compound, symmetry, case, theory, result
triclinic SbAsBr₅F₃, "P1, No. 1", -, r2SCAN+D4, cell volume per atom 28.6 Å3/atom
MgSnN2, Pna21, "(010) surface, against: water", r2SCAN, VBM depth below vacuum (semi-local functional) 5.61 eV; E_vac − E_CBM (semilocal DFT) 3.99 eV